Simulation summary

Crystal  Space group  Functional  Result
SbBr3 (antimony tribromide)  P63  r²SCAN+D3  electron effective mass m* 0.86 m_e
atokite (Pd3Sn)  -  r²SCAN  density ρ 11.35 g/cc; decomposition energy ΔEd (compound minus competing phases) -41 meV/atom; cohesive energy 4.39 eV/atom; DOS at the Fermi level 0.21 per eV per atom
RuSn4Zn  I4/mcm  r²SCAN  V/N 20.9 Å3/atom
NiSi4  R-3m  r²SCAN  density ρ 3.48 g/cc; decomposition energy ΔEd (compound minus competing phases) 35 meV/atom; cohesive energy 4.84 eV/atom; DOS at the Fermi level 0.15 per eV per atom
A-type lanthanum oxide  -  r²SCAN  electron effective mass m* 1.70 m_e
antifluorite potassium hexachloropalladate(IV)  -  r²SCAN, averaged at 300 K  ⟨mh*⟩ 1.907 m_e
In4N2Sr5  Immm  r²SCAN+rVV10, from the Fermi surface  mean plasma energy ħω_p 3.36 eV
Ca2MgTl  Fm-3m  r²SCAN  density ρ 4.41 g/cc; cohesive energy 2.32 eV/atom; DOS at the Fermi level 0.458 per eV per atom